A Zn atom (bonded to 4 O; 3.62 Å from the defect) at interstitial H (charge +1; as a hydroxyl; nearest metals In at 2.6 Å, In at 2.7 Å, In at 3.0 Å, In at 3.1 Å and In at 3.1 Å) in In-Zn-O in the amorphous phase (In:Zn at. ratio 2:1) was studied in r²SCAN (remark: not checked against measurements; a learned potential made the glass; includes a lasting rearrangement of the glass; without the cell's charged background, about 0.2 eV higher per unit of positive charge; with the core hole its sign may differ), where its initial-state contribution to the Zn 1s binding energy shift from the average over Zn atoms in the defect-free film equals 0.25 eV and its initial-state contribution to the Zn 1s binding energy shift, referenced to the same atom with no defect present equals -0.28 eV.
Within r²SCAN, a Zn atom (bonded to 4 O; 3.99 Å from the defect) at an O vacancy with one H 4.0 Å away (charge -1; as H on metal; the missing O was bonded to 1 Ga and 2 Zn; the metals nearest to the vacant site are Zn at 1.4 Å, Zn at 1.7 Å, Ga at 2.1 Å, Ga at 3.1 Å and Zn at 3.2 Å) in Ga-Zn-O in the amorphous phase (Ga:Zn at. ratio 1:2) (remark: not checked against measurements; a learned potential made the glass; metals trap two of the electrons, and in HSE06 such forms are almost never as stable as charge +1; without the cell's charged background, about 0.2 eV higher per unit of positive charge; with the core hole its sign may differ) is found to have an initial-state contribution to the Zn 1s binding energy shift from the average over Zn atoms in the defect-free film of -0.13 eV and an initial-state contribution to the Zn 1s binding energy shift, referenced to the same atom with no defect present of 0.07 eV.
A Zn atom (bonded to 4 O; 3.11 Å from the defect) at an O vacancy (charge 0; the missing O was bonded to 2 In and 2 Zn; nearest metals Zn at 1.8 Å, In at 2.2 Å, In at 2.2 Å, Zn at 2.4 Å and Zn at 3.1 Å) in In-Zn-O in the amorphous phase (In:Zn at. ratio 1:3) was studied in r²SCAN (remark: not checked against measurements; a learned potential made the glass; it may ionize in a larger cell; with the core hole its sign may differ), where its initial-state contribution to the Zn 1s binding energy shift from the average over Zn atoms in the defect-free film equals 0.48 eV and its initial-state contribution to the Zn 1s binding energy shift, referenced to the same atom with no defect present equals 0.13 eV.
A Zn atom (bonded to 4 O; 3.40 Å from the defect) at an O vacancy holding two H (charge +2; as one H on metal and a hydroxyl; the missing O was bonded to 2 Ga and 1 Zn; nearest metals Ga at 1.7 Å, Zn at 2.0 Å, Ga at 2.5 Å, Zn at 2.9 Å and Ga at 3.1 Å) in Ga-Zn-O in the amorphous phase (Ga:Zn at. ratio 2:1) was studied in r²SCAN (remark: not checked against measurements; a learned potential made the glass; includes a lasting rearrangement of the glass; without the cell's charged background, about 0.2 eV higher per unit of positive charge; with the core hole its sign may differ), where its initial-state contribution to the Zn 1s binding energy shift from the average over Zn atoms in the defect-free film equals 0.02 eV and its initial-state contribution to the Zn 1s binding energy shift, referenced to the same atom with no defect present equals -0.05 eV.
Within r²SCAN, a Zn atom (with a share of the trapped electrons; neighbours O at 1.90, 1.94 and 2.04 Å; nearest metal In at 2.53 Å; 2.26 Å from the defect) at interstitial H (charge -1; as a hydroxyl; nearest metals Zn at 2.3 Å, Zn at 2.4 Å, Zn at 2.5 Å, In at 2.5 Å and Zn at 2.8 Å) in a-InGaZnO (In:Ga:Zn = 5:1:6) (remark: not checked against measurements; a learned potential made the glass; it may ionize in a larger cell; metals trap two of the electrons, and in HSE06 such forms are almost never as stable as charge +1; without the cell's charged background, about 0.2 eV higher per unit of positive charge; with the core hole its sign may differ) is found to have an initial-state contribution to the Zn 1s binding energy shift from the average over Zn atoms in the defect-free film of 0.59 eV and an initial-state contribution to the Zn 1s binding energy shift, referenced to the same atom with no defect present of 0.63 eV.
A Zn atom (bonded to 4 O; 2.32 Å from the defect) at interstitial H (charge -1; as H on metal; nearest metals Ga at 1.6 Å, Zn at 2.3 Å, Zn at 2.4 Å, Ga at 2.7 Å and Zn at 3.1 Å) in a-InGaZnO (In:Ga:Zn = 1:3:2) was studied in r²SCAN (remark: not checked against measurements; a learned potential made the glass; usually not the lowest form at this charge; without the cell's charged background, about 0.2 eV higher per unit of positive charge; with the core hole its sign may differ), where its initial-state contribution to the Zn 1s binding energy shift from the average over Zn atoms in the defect-free film equals 0.55 eV and its initial-state contribution to the Zn 1s binding energy shift, referenced to the same atom with no defect present equals 0.37 eV.
Within r²SCAN, a Zn atom (bonded to 4 O; 2.90 Å from the defect) at an O vacancy holding two H (charge +2; as one H on metal and a hydroxyl; the missing O was bonded to 2 Ga and 1 Zn; nearest metals Ga at 1.5 Å, Zn at 2.4 Å, Ga at 2.5 Å, Zn at 3.1 Å and Zn at 3.3 Å) in amorphous Ga-Zn oxide (Ga:Zn = 1:1) (remark: not checked against measurements; a learned potential made the glass; without the cell's charged background, about 0.2 eV higher per unit of positive charge; with the core hole its sign may differ) is found to have an initial-state contribution to the Zn 1s binding energy shift from the average over Zn atoms in the defect-free film of 0.00 eV and an initial-state contribution to the Zn 1s binding energy shift, referenced to the same atom with no defect present of 0.20 eV.
A Zn atom (bonded to 3 O; to 4 O without the defect; 3.00 Å from the defect) at interstitial H (charge -1; as H on metal; nearest metals Zn at 1.6 Å, Zn at 1.8 Å, Zn at 3.0 Å, Zn at 3.0 Å and Zn at 3.2 Å) in Ga-Zn-O in the amorphous phase (Ga:Zn at. ratio 1:5) was studied in r²SCAN (remark: not checked against measurements; a learned potential made the glass; usually not the lowest form at this charge; without the cell's charged background, about 0.2 eV higher per unit of positive charge; with the core hole its sign may differ), where its initial-state contribution to the Zn 1s binding energy shift from the average over Zn atoms in the defect-free film equals 0.96 eV and its initial-state contribution to the Zn 1s binding energy shift, referenced to the same atom with no defect present equals 0.55 eV.
Within r²SCAN, a Zn atom (bonded to 4 O; to 3 O without the defect; 3.12 Å from the defect) at an O vacancy (charge +2; the missing O was bonded to 1 In and 2 Zn; nearest metals In at 2.1 Å, Zn at 2.3 Å, Zn at 2.4 Å, Zn at 3.1 Å and Zn at 3.1 Å) in In-Zn-O in the amorphous phase (In:Zn at. ratio 1:5) (remark: not checked against measurements; a learned potential made the glass; without the cell's charged background, about 0.2 eV higher per unit of positive charge; with the core hole its sign may differ) is found to have an initial-state contribution to the Zn 1s binding energy shift from the average over Zn atoms in the defect-free film of 0.46 eV and an initial-state contribution to the Zn 1s binding energy shift, referenced to the same atom with no defect present of 0.01 eV.
A Zn atom (bonded to 4 O; 3.94 Å from the defect) at interstitial H (charge +1; as a hydroxyl; nearest metals In at 2.6 Å, In at 2.6 Å, In at 2.8 Å, Zn at 2.9 Å and Zn at 3.1 Å) in In-Zn-O in the amorphous phase (In:Zn at. ratio 1:1) was studied in r²SCAN (remark: not checked against measurements; a learned potential made the glass; without the cell's charged background, about 0.2 eV higher per unit of positive charge; with the core hole its sign may differ), where its initial-state contribution to the Zn 1s binding energy shift from the average over Zn atoms in the defect-free film equals -0.34 eV and its initial-state contribution to the Zn 1s binding energy shift, referenced to the same atom with no defect present equals -0.03 eV.
Within r²SCAN, a Zn atom (bonded to 4 O; 3.19 Å from the defect) at interstitial H (charge -1; as H on metal; nearest metals Ga at 1.6 Å, Ga at 2.7 Å, Ga at 2.9 Å, Zn at 3.2 Å and Zn at 3.4 Å) in a-InGaZnO (In:Ga:Zn = 1:2:1) (remark: not checked against measurements; a learned potential made the glass; usually not the lowest form at this charge; without the cell's charged background, about 0.2 eV higher per unit of positive charge; with the core hole its sign may differ) is found to have an initial-state contribution to the Zn 1s binding energy shift from the average over Zn atoms in the defect-free film of -0.05 eV and an initial-state contribution to the Zn 1s binding energy shift, referenced to the same atom with no defect present of 0.03 eV.
A Zn atom (bonded to 4 O; to 5 O without the defect; 2.35 Å from the defect) at an O vacancy with one H 4.3 Å away (charge -1; as H on metal; the missing O was bonded to 2 In and 2 Zn; the metals nearest to the vacant site are In at 1.7 Å, Zn at 1.9 Å, Zn at 2.0 Å, Zn at 2.6 Å and Zn at 3.3 Å) in a-InGaZnO (In:Ga:Zn = 1:1:2) was studied in r²SCAN (remark: not checked against measurements; a learned potential made the glass; it may ionize in a larger cell; metals trap two of the electrons, and in HSE06 such forms are almost never as stable as charge +1; includes a lasting rearrangement of the glass; without the cell's charged background, about 0.2 eV higher per unit of positive charge; with the core hole its sign may differ), where its initial-state contribution to the Zn 1s binding energy shift from the average over Zn atoms in the defect-free film equals -0.11 eV and its initial-state contribution to the Zn 1s binding energy shift, referenced to the same atom with no defect present equals 0.14 eV.
A Zn atom (bonded to 4 O; 3.69 Å from the defect) at an O vacancy with one H 2.9 Å away (charge -1; as H on metal; the missing O was bonded to 1 Ga and 3 Zn; the metals nearest to the vacant site are Zn at 1.7 Å, Ga at 1.7 Å, Zn at 1.7 Å, Zn at 2.6 Å and Zn at 2.9 Å) in amorphous In-Ga-Zn oxide (In:Ga:Zn = 1:3:6) was studied in r²SCAN (remark: not checked against measurements; a learned potential made the glass; metals trap two of the electrons, and in HSE06 such forms are almost never as stable as charge +1; without the cell's charged background, about 0.2 eV higher per unit of positive charge; with the core hole its sign may differ), where its initial-state contribution to the Zn 1s binding energy shift from the average over Zn atoms in the defect-free film equals -0.34 eV and its initial-state contribution to the Zn 1s binding energy shift, referenced to the same atom with no defect present equals 0.05 eV.
Within r²SCAN, a Zn atom (bonded to 4 O and 1 H; to 4 O without the defect; 1.73 Å from the defect) at an O vacancy holding one H (charge -1; as H on metal; the missing O was bonded to 1 In, 1 Ga and 1 Zn; nearest metals Zn at 1.7 Å, In at 2.0 Å, Ga at 2.6 Å, Ga at 3.4 Å and Ga at 3.6 Å) in amorphous InGaZnO4 (cooled at 3 K/ps) (remark: not checked against measurements; a learned potential made the glass; metals trap two of the electrons, and in HSE06 such forms are almost never as stable as charge +1; without the cell's charged background, about 0.2 eV higher per unit of positive charge; with the core hole its sign may differ) is found to have an initial-state contribution to the Zn 1s binding energy shift from the average over Zn atoms in the defect-free film of 0.03 eV and an initial-state contribution to the Zn 1s binding energy shift, referenced to the same atom with no defect present of 0.28 eV.
Within r²SCAN, a Zn atom (bonded to 4 O; 3.55 Å from the defect) at an O vacancy (charge +2; the missing O was bonded to 1 In and 3 Zn; nearest metals Zn at 2.5 Å, In at 2.8 Å, Zn at 2.9 Å, Zn at 3.0 Å and Zn at 3.1 Å) in In-Zn-O in the amorphous phase (In:Zn at. ratio 1:2) (remark: not checked against measurements; a learned potential made the glass; without the cell's charged background, about 0.2 eV higher per unit of positive charge; with the core hole its sign may differ) is found to have an initial-state contribution to the Zn 1s binding energy shift from the average over Zn atoms in the defect-free film of -0.44 eV and an initial-state contribution to the Zn 1s binding energy shift, referenced to the same atom with no defect present of 0.00 eV.
A Zn atom (neighbours O at 1.91, 1.93, 1.96 and 2.15 Å; nearest metal Zn at 3.05 Å) in In-Zn-O in the amorphous phase (In:Zn at. ratio 5:1) (quenched, defect-free, sample ID 6) was studied in r²SCAN (remark: not checked against measurements; a learned potential made the glass), where its initial-state contribution to the Zn 1s binding energy shift from the average over Zn atoms in the defect-free film equals -0.20 eV.